[DD-RSH-CAM] α-AlF3 (R-3c), interstitial Ag (remark: the guest may have taken a host atom's site): minimum Ag–F interatomic distance in charge state -1 = 2.35 Å